When the etch step (*O)3Si(CH3) + Cl(g) → (*O)3Si(CH2•) + HCl(g) (Cl• taking H) on α-cristobalite SiO2(101) with 4.9 single silanols per nm² (1.63 nm² cell) is calculated with RPBE//r2SCAN+rVV10 (remark: r2SCAN+rVV10 missed its lab check on barriers; semilocal DFT tends to lower or remove radicals' barriers; without the halogen atom's spin-orbit coupling), the barrier height relative to the separated reactants is -0.05 eV.

We ran r2SCAN+rVV10 on the reaction Si-O + HCl → Si-Cl + H-O of one molecule with one Si-O bond in BPSG dielectric containing three boron and two phosphorus atoms per 14 silicon atoms (represented by Si28B6P4O75) (one bond selected for low ETS, r = 1.61 Å, CN(attacked Si) = 4 O, CN(leaving O) = 2 Si, θ(Si–O–Si) = 140°) (remark: barely checked against measurements; the glass is a bond-switching model; probably about 0.2 eV too low, to judge by coupled cluster on molecules; the highest of 2 saddles; the attacked bond doesn't fully break) and found that its barrier height ΔE‡ relative to the infinitely separated molecule and glass is 0.96 eV and its E_act with respect to the molecule's most favorable state next to the bond is 0.98 eV.

We ran PBE0-D3(BJ) on r2SCAN+rVV10 geometries on the reaction Al-O + NH3 → Al-NH2 + H-O of one molecule with one Al-O bond in amorphous LaAlO3 (at one 1.78 Å bond picked for a low transition state and for a low product, with the attacked Al bonded to 4 O, and the leaving O to 3 Al and 1 La at angles of 91°, 92° and 175° to the bond) (remark: barely checked against measurements; a learned potential made the glass; other bonds change too; probably about 0.2 eV too low, to judge by coupled cluster on molecules; the search is unsure in glasses with a metal) and found that its barrier height ΔE‡ relative to the infinitely separated molecule and glass is -0.17 eV and its E_act with respect to the molecule's most favorable state next to the bond is 0.83 eV.

When the reaction Si-O + H2S → Si-SH + H-O of one molecule with one Si-O bond in organosilicate glass (SiCOH) with CH3/Si = 1 (Si22C22O33H66 model) (one representative site, d(Si–O) = 1.61 Å, ∠Si–O–Si = 149°, attacked Si bound to 3 O + 1 C, leaving O to 2 Si) is calculated with rev-vdW-DF2 on r2SCAN+rVV10 geometries (remark: barely checked against measurements; the glass is a bond-switching model; probably about 0.2 eV too low, to judge by coupled cluster on molecules; a higher saddle may lie on the way), the barrier height ΔE‡ relative to the infinitely separated molecule and glass is 1.71 eV and the E_act with respect to the molecule's most favorable state next to the bond is 2.14 eV.

We ran r2SCAN on r2SCAN+rVV10 geometries on the reaction Zn-O + H2O → Zn-OH + H-O of one molecule with one Zn-O bond in amorphous ZnSnO3 (at one 1.98 Å bond picked for a low product, with the attacked Zn bonded to 5 O, and the leaving O to 2 Zn and 2 Sn at angles of 94°, 102° and 108° to the bond) (remark: barely checked against measurements; a learned potential made the glass; other bonds change too; probably about 0.2 eV too low, to judge by coupled cluster on molecules; the search is unsure in glasses with a metal; the attacked bond doesn't fully break) and found that its barrier height ΔE‡ relative to the infinitely separated molecule and glass is 1.33 eV.

We ran r2SCAN on r2SCAN+rVV10 geometries on the reaction Se-Se + HCl → Se-Cl + H-Se of one molecule with one Se-Se bond in non-crystalline As2Se3 (averaged over 2 representative bonds) (remark: barely checked against measurements; a learned potential made the glass; probably about 0.2 eV too low, to judge by coupled cluster on molecules; many such bonds gave no path; at some sites a higher saddle may lie on the way) and found that its barrier height ΔE‡ relative to the infinitely separated molecule and glass is 1.51 eV and its E_act with respect to the molecule's most favorable state next to the bond is 1.46 eV.

When the reaction La-O + NH3 → La-NH2 + H-O of one molecule with one La-O bond in non-crystalline La2Si2O7 (for one 2.36 Å La–O bond chosen for its low-energy transition state, attacked La coordinated by 7 O, leaving O by 3 La, La–O–La angles 109° and 110° to that bond) is calculated with rev-vdW-DF2 on r2SCAN+rVV10 geometries (remark: barely checked against measurements; a learned potential made the glass; other bonds change too; probably about 0.2 eV too low, to judge by coupled cluster on molecules; the search is unsure in glasses with a metal; the attacked bond doesn't fully break), the barrier height ΔE‡ relative to the infinitely separated molecule and glass is 0.39 eV and the E_act with respect to the molecule's most favorable state next to the bond is 0.25 eV.

We ran r2SCAN on r2SCAN+rVV10 geometries on the reaction Si-N + HBr → Si-Br + H-N of one molecule with one Si-N bond in non-crystalline Si4O5N2 (lowest-lying among such bonds considered) (remark: barely checked against measurements; a learned potential made the glass; probably about 0.2 eV too low, to judge by coupled cluster on molecules; the attacked bond doesn't fully break) and found that its barrier height ΔE‡ relative to the infinitely separated molecule and glass is 0.14 eV.

We ran r2SCAN+rVV10 on the reaction H2O(g) → OH* + H* (dissociative adsorption) at two neighbouring top atoms (bare C and bare C) on otherwise hydrogen-terminated diamond(111) (0.88 nm² surface cell) (remark: this method missed its lab check on barriers; a spin crossing wasn't calculated; a structure isn't fully relaxed; its electronic state is in doubt) and found that its transition state energy with respect to the isolated reactants is 0.22 eV.

When the reaction Si-OH + HBr → Si-Br + H2O of one molecule with one Si-OH bond in amorphous SiO2 with one OH group to six Si (modelled as Si36O75H6) (mean over 3 typical bonds) is calculated with rev-vdW-DF2 on r2SCAN+rVV10 geometries (remark: barely checked against measurements; the glass is a bond-switching model; probably about 0.2 eV too low, to judge by coupled cluster on molecules; a higher saddle may lie on the way; at some sites it includes a lasting rearrangement of the glass; at some sites a higher saddle may lie on the way), the barrier height ΔE‡ relative to the infinitely separated molecule and glass is 1.02 eV.

When the reaction Hf-O + H2S → Hf-SH + H-O of one molecule with one Hf-O bond in non-crystalline HfO2 (for one 2.12 Å Hf–O bond chosen for its low-energy transition state, attacked Hf coordinated by 7 O, leaving O by 3 Hf, Hf–O–Hf angles 103° and 141° to that bond) is calculated with r2SCAN on r2SCAN+rVV10 geometries (remark: barely checked against measurements; a learned potential made the glass; other bonds change too; probably about 0.2 eV too low, to judge by coupled cluster on molecules; the search is unsure in glasses with a metal; the attacked bond doesn't fully break; a higher saddle may lie on the way), the barrier height ΔE‡ relative to the infinitely separated molecule and glass is 1.69 eV and the E_act with respect to the molecule's most favorable state next to the bond is 0.87 eV.

We ran r2SCAN on r2SCAN+rVV10 geometries on the reaction B-C + HBr → B-Br + H-C of one molecule with one B-C bond in amorphous SiBCN with 8 at.% H (Si28B24N54C8H10 model) (one typical scissile bond (1.57 Å), attack at B bearing 2 N and 1 C, leaving-group C attached to 2 B and 2 Si at 108°, 113° and 114° to the scissile bond) (remark: barely checked against measurements; the glass is a bond-switching model; other bonds change too; this glass's gap and easiest reactions may be those of defects; probably about 0.2 eV too low, to judge by coupled cluster on molecules) and found that its barrier height ΔE‡ relative to the infinitely separated molecule and glass is 4.02 eV and its E_act with respect to the molecule's most favorable state next to the bond is 1.40 eV.